Computed values

BaCd2Sb2 in P-3m1, temperature: 600 by PET-MAD, anharmonic (SCPH), on a structure that the potential relaxed and DFT didn't => lowest static phonon frequency in the supercell at 600 K (SCPH, machine-learned potential) 15 1/cm, static frequency of the softest cell-doubling mode at 600 K (SCPH, machine-learned potential) 22 1/cm, static frequency of the lowest-lying zone-centre optic mode at 600 K by SCPH with a machine-learning interatomic potential 42 1/cm, anharmonicity measure σ^A at 600 K (SCPH, MLIP) 0.39, SCPH atomic volume at 600 K using a machine learning interatomic potential 33.65 Å^3/atom, SCPH phonon free energy at 600 K using a machine learning interatomic potential -249.5 meV per atom
PdPtIn2 in Fm-3m, wavelength: 800, thickness: 10 by PBEsol => b* (yellowness/blueness) -1, C*_ab 1, fraction of incident solar radiation absorbed by a flat surface 32 %, visible light transmission (VLT) at 10 nm film thickness 40 %, spectral bandwidth of optical hyperbolicity 0.00 eV, difference in %R between polarizations (λ = 800 nm) 0 points
MgCd2MnTe4 in I-42m, #121 by r2SCAN+rVV10 => electron DOS mass 0.22 m_e, electron effective mass in the lightest direction 0.22 m_e, maximum directional electron effective mass 0.30 m_e, energy separation to the next conduction band at the CBM 0.29 eV, hole DOS mass 2.22 m_e, m_h* along the lightest direction 0.73 m_e
ScTi3Be2Si4 in Cm by r2SCAN => calculated E_gap 0.0 eV
Zr6FeSn2 in P-62m, #189 by r2SCAN => cell volume per atom 22 Å^3/atom
KBiHf2O6 in R3, #146 by HSE06 => calculated direct band gap 4.90 eV
Ni2TaTe2 in C2/m, #12 by r2SCAN+rVV10 => current spin polarisation (positive for majority spin) 0.0 %, rms electron velocity at the Fermi level 3.04 10⁵ m/s, minimum plasma frequency over all directions 1.62 eV, resistivity–MFP product 22.8 10⁻¹⁶ Ω m², ρ × λ (best axis) 13.7 10⁻¹⁶ Ω m², ρλ figure of merit along the least favorable axis 51.7 10⁻¹⁶ Ω m²
KCrSe2 in R-3m by r2SCAN => m_h* along the heaviest direction 6.03 m_e, energy separation between the highest and second-highest valence bands at the VBM k-point 0.00 eV, closest approach in energy of the next band to the lowest conduction band in the vicinity of the CBM 0.76 eV, closest approach in energy of the top valence band to the next lower band around the VBM 0.00 eV
YP3 in R-3m by r2SCAN+rVV10 => crystal density 3.50 g/cc, decomposition energy ΔE_d (compound minus competing phases) 206 meV per atom, cohesive energy per atom 4.51 eV per atom
Y2Tl5O2 in I4/mmm by r2SCAN+rVV10 => calculated E_gap 0.0 eV
Zr2SnO5 in P2_1/c, #14 by r2SCAN with independent particles and HSE06's gap, at long wavelengths => long-wavelength birefringence in the independent-particle approximation 0.056, static refractive index in the independent-particle approximation 2.32
Li2B4O7 in I4_1cd, #110 by PBEsol, Reuss's bound at 300 K => Reuss-averaged bulk modulus at room temperature (PBEsol) 32.8 GPa